Calculated properties

Formula; Symmetry; Theory; Remark; Energy of formation [eV per atom]
NiGa4; I4/mmm; DFT (PBE); -; -0.17
Sb2S2Te; I4/mmm; PBE+D3; doubtful: it includes the strain energy of another functional's geometry; -0.03
tetragonal palladium(II) selenide; P42/m; DFT (PBE); doubtful: it includes the strain energy of another functional's geometry; -0.25
cubic WSnK2O6; Fm-3m; DFT (PBEsol); -; -2.06